Computed values

compound, symmetry, case, theory, remark, result
HfO2, Pca21, "La on Hf's site next to Y on Hf's site, charge -1, spin 1/2, about C1 symmetry, nucleus: O with 3 Hf at 2.11 to 2.24 Å and 1 La at 2.43 Å, 4.59 Å from the atom with the most spin", DD-PBE0 on HSE06 geometries, this charge is never the stable one; the electron may be partly the host's own, isotropic ¹⁷O hyperfine coupling a -3.34 MHz; axial ¹⁷O hyperfine coupling b (A∥ = a + 2b) -2.72 MHz; quadrupole coupling eQVzz/h of ¹⁷O -1.60 MHz; net spin on the atom (in its Voronoi cell) 0.015 electrons
α-Al2O3, "R-3c, #167", "nearest-neighbor Mg_Al–C_Al pair, charge +3, spin 3/2, about C1 symmetry, nucleus: O with 3 Al at 1.86 to 2.00 Å, 2.77 Å from the atom with the most spin", hybrid DFT (HSE06), the ground state is unsure, isotropic ¹⁷O hyperfine coupling a -18.1 MHz; axial ¹⁷O hyperfine coupling b (A∥ = a + 2b) -36.6 MHz; quadrupole coupling eQVzz/h of ¹⁷O -10.8 MHz; field-gradient asymmetry η 0.19; net spin on the atom (in its Voronoi cell) 0.706 electrons; net s spin on the atom (in its PAW sphere) 0.012 electrons
monoclinic ZrO2, -, "nearest-neighbor Ti_Zr–Si_Zr pair, charge -1, spin 1/2, about C1 symmetry, nucleus: O with 1 Ti at 2.06 Å and 3 Zr at 2.18 to 2.31 Å, 2.06 Å from the atom with the most spin", PBEsol on HSE06 geometries, -, isotropic ¹⁷O hyperfine coupling a 3.23 MHz; axial ¹⁷O hyperfine coupling b (A∥ = a + 2b) -1.23 MHz; quadrupole coupling eQVzz/h of ¹⁷O -0.88 MHz; net spin on the atom (in its Voronoi cell) 0.009 electrons